Computed values

MoYSr2O6 double perovskite by r2SCAN+U -> calculated smallest direct gap 1.02 eV
antiperovskite BiMg3N by HSE06 -> calculated smallest direct gap 1.47 eV, bandgap calculated with spin–orbit coupling (SOC) 0.80 eV, calculated E_g^dir (with SOC) 1.09 eV
Au3Rb5O2 [Pbam] by r2SCAN+rVV10 -> calculated smallest direct gap 1.12 eV, bandgap calculated with spin–orbit coupling (SOC) 0.94 eV
MnTh2Se5 [C2/c] by HSE06 -> calculated smallest direct gap 2.31 eV, bandgap calculated with spin–orbit coupling (SOC) 1.76 eV